First-principles data

With DFT (PBEsol), we obtain for BeCd2ZnS4 (R3m) (+1.2% uniaxial strain along [11-20]) a volume of 20.6 Å³/atom.
With DFT (PBEsol), we obtain for Pt₃In₄ (R3̄m, #166) a density of states within about 0.2 eV of the Fermi level of 0.371 states/eV per atom.
Calculations on Sc₂VZn (P4/mmm, #123) with HSE06 hybrid DFT (remark: not the ground state; doubtful) yield a computed band gap of 0.00 eV.
Calculations on SnGe (P3m1) (-0.75% biaxial strain in the (11-20) plane) with DFT (PBEsol) yield a computed band gap of 0.00 eV.
With DFT (PBEsol), we obtain for NiAg₃ (Pm3̄m, #221) a lowest optical phonon at the zone centre (negative if imaginary) of 119.8 cm⁻¹.
With PET-OMat-S (machine-learned potential), we obtain for Ti₂Sn (P6₃/mmc, #194) (+3% biaxial strain in the (0001) plane) a lowest optical phonon at the zone centre (negative if imaginary) of 68.10 cm⁻¹.
With HSE06 hybrid DFT, we obtain for Mn2CoGe (F-43m) (-2% biaxial strain in the (001) plane) (remark: doubtful: the run may have ended in a false, metastable or unconverged electronic or spin state) a density of states within about 0.2 eV of the Fermi level of 0.164 states/eV per atom, a spin polarisation near the Fermi level of 65.58 %, a largest spin moment on one atom of 3.981 μB, an energy relative to the unstrained cell of 1.935 meV/atom and a mean in-plane stress, positive in tension of -0.733 GPa.
Calculations on Hf4Ta4SiGe3 (Amm2) with DFT (PBEsol) yield a density of states within about 0.4 eV of the Fermi level of 0.468 states/eV per atom.
Calculations on HgGeSb₂ (R3̄m, #166) with optB88-vdW yield a lowest optical phonon at the zone centre (negative if imaginary) of 79.16 cm⁻¹.
With r2SCAN meta-GGA, we obtain for CaCu₂P (I4̄m2, #119) a Poisson's ratio (Hill average) of 0.365.
With PBEsol+SOC, we obtain for Al₆WO₁₂ (R3̄, #148) a computed smallest direct gap of 3.182 eV.
With r2SCAN meta-GGA, we obtain for BaHfP₂ (R3̄m, #166) a lowest optical phonon at the zone centre (negative if imaginary) of 82.71 cm⁻¹.
With r2SCAN+rVV10, we obtain for MgSnGe₂O₄ (I4mm, #107) a volume of 15.0 Å³/atom.
Calculations on ZnAsP (Cm, #8) (on the lattice of HgAsP) with DFT (PBEsol) (remark: doubtful: the gap is so narrow that the bands may be crossed or inverted) yield a computed band gap of 0.05 eV.
With optB88-vdW, we obtain for AlB₇N₈ (P3m1, #156) (+0.5% biaxial strain in the (0001) plane) a computed smallest direct gap of 4.866 eV.
With DFT (PBEsol), we obtain for CaAlBiO (P6₃mc, #186) an electron effective mass of 0.15 m_e.
Calculations on LaIr2SiAs (I4mm) with DFT (PBEsol) yield a resistivity at 300 K of 25.6 μΩ cm.
With r2SCAN meta-GGA, we obtain for Ag₂ZnGeS₄ (Pc, #7) an electron effective mass of 0.19 m_e.
With DFT (PBEsol), we obtain for AlB₃N₄ (P4̄3m, #215) (+1.5% uniaxial strain along [111]) a volume of 7.0 Å³/atom.
With MS1, we obtain for BaLaZr2O5 (P4/mmm) (on the lattice of BaLaTi2O5) a density of states within about 0.2 eV of the Fermi level of 0.158 states/eV per atom.
Calculations on Ba₂RuTlO₆ (Fm3̄m, #225) with rSCAN (remark: not the ground state) yield a magnetic moment of 0.30 μB/atom.
With r2SCAN+rVV10, we obtain for MnCu5 (Cmmm) a computed band gap of 0.00 eV.
With r2SCAN meta-GGA, we obtain for ZnGaAlSeTe3 (P1) a formation energy of -0.60 eV/atom.
Calculations on K₂HfNbO₆ (Fm3̄m, #225) with SCAN yield a density of states within about 0.2 eV of the Fermi level of 0.511 states/eV per atom.